lithium metathioborate [R3m, No. 160] by PET-OMAD-S (machine-learned potential) -> E_form -0.57 eV atom⁻¹
2H-silicon carbide, initial structure: wurtzite by rev-vdW-DF2 -> E_form -0.28 eV atom⁻¹; vs experiment: SiC (3C, F-43m): formation enthalpy = -62.7 kJ/mol, or -0.325 eV/atom (298 K)
VNbO₄ [Pmma, No. 51], FM state by DFT-PBEsol -> E_form -2.47 eV atom⁻¹
InAl₃As₃Sb [Ima2, No. 46] by DFT-PBEsol -> E_form -0.27 eV atom⁻¹
CaNd₃Mn₄O₁₂ [Pm, No. 6] by PBE+U -> E_form -2.87 eV atom⁻¹
In5NP4 [R3m] by DFT-PBE -> E_form -0.07 eV atom⁻¹
YLaTa₂O₈ [C2, No. 5] by MACE-MPA-0 (machine-learned potential) -> E_form -3.42 eV atom⁻¹
SnCdS₂ [P6̄m2, No. 187] by DFT-r2SCAN (remark: doubtful: it includes the strain energy of another functional's geometry) -> E_form -0.35 eV atom⁻¹
GaAlNP [P3m1, No. 156] by DFT-r2SCAN -> E_form -0.58 eV atom⁻¹
Zn3SSe2 [Cmcm] by DFT-PBEsol (remark: doubtful: it includes the strain energy of another functional's geometry) -> E_form -0.46 eV atom⁻¹
ScNbSe₃ [R3̄, No. 148] by PET-OMAD-S (machine-learned potential) -> E_form -1.22 eV atom⁻¹
In₂Ga₂P₃As [R3m, No. 160] by SevenNet-0 (machine-learned potential) -> E_form -0.28 eV atom⁻¹
lutetium scandate [P3m1, No. 156] by SevenNet-0 (machine-learned potential) -> E_form -3.55 eV atom⁻¹
Sb2ScAlO6 [C2/m] by DFT-r2SCAN (remark: doubtful: it includes the strain energy of another functional's geometry) -> E_form -2.21 eV atom⁻¹
B8NAs4Sb3 [P3m1] by DFT (LDA) -> E_form 0.30 eV atom⁻¹
epsilon-FeSi-type nickel monosilicide by SCAN (remark: doubtful: it includes the strain energy of another functional's geometry) -> E_form -0.41 eV atom⁻¹; vs experiment: NiSi (Pnma): formation enthalpy = -85.9 kJ/mol, or -0.445 eV/atom
W₂S₃Se [P3m1, No. 156] by DFT (LDA) (remark: doubtful: it includes the strain energy of another functional's geometry) -> E_form -0.91 eV atom⁻¹
tin monoxide [Cmc2₁, No. 36] by SevenNet-l3i5 (machine-learned potential) (remark: doubtful: it includes the strain energy of another functional's geometry) -> E_form -1.16 eV atom⁻¹; vs experiment: SnO (P4/nmm): formation enthalpy = -68.4 kcal/mol, or -1.48 eV/atom (single crystal, 298 K)
gallium telluride, two-dimensional structure by DFT-r2SCAN -> E_form -0.44 eV atom⁻¹
orthorhombic perovskite cadmium titanate [Pnma, No. 62] by SevenNet-0 (machine-learned potential) -> E_form -2.27 eV atom⁻¹; vs experiment: CdTiO3 (hexagonal, R-3): formation enthalpy = -1186.6 kJ/mol (298 K)
HgSTe₄ [Pmmn, No. 59] by DFT-PBEsol (remark: doubtful) -> E_form 0.12 eV atom⁻¹
Mg2ZnSTe2 [P3m1] by MACE-MPA-0+D3(BJ) (machine-learned potential) -> E_form -0.72 eV atom⁻¹
ScYO₃ [R3c, No. 161] by DFT-PBE -> E_form -3.55 eV atom⁻¹
Pb3GeSi6 [R3m] by DFT-PBE -> E_form 0.36 eV atom⁻¹